First-principles data

HgZnSeTe (#160)
functional: Stillinger-Weber (force field)
volume: 28.2 Å³/atom

bcc In, (001) facet, slab thickness = 17.2 Å
functional: PBE
surface energy: 0.37 J/m2
experimental value: In (I4/mmm): mean surface energy 0.63 J/m² (generally measured just below melting point)

ZrSiC2 (#156), point defect Nb_Zr (site 1 of 3), 8.33% Nb doping
functional: PBE
remark: doubtful
net spin moment of the cell: 0.495 μB
largest spin moment on one atom: 0.038 μB

In3AlAsSb3 (#160), point defect As_In^0 (site 1 of 3), supercell size: 32 atoms
functional: PBEsol
density of states within about 0.4 eV of the Fermi level: 0.491 states/eV per atom

marcasite-type RuAs2 (Pnnm), Sn substituting for As, 1 in 16
functional: PET-OMAD-S (machine-learned potential)
substitution energy: 0.85 eV

Pt2GeSi (#11), (010) facet, slab thickness = 3.7 Å
functional: RPBE
density of states within about 0.2 eV of the Fermi level: 0.623 states/eV per atom

Mg2GaAl3O8 (#166), point defect V_Al^0, 28-atom cell, μ_i = μ_i(pure element)
functional: BLYP
remark: doubtful: it includes the strain energy of another functional's geometry
formation energy: 11.76 eV

HfTiO4 (#12), (100) facet, slab thickness = 12.2 Å
functional: PBE
mean distance to the nearest neighbour: 1.913 Å
distance between the film's outermost nuclei: 12.12 Å
shortest distance between two atoms: 1.816 Å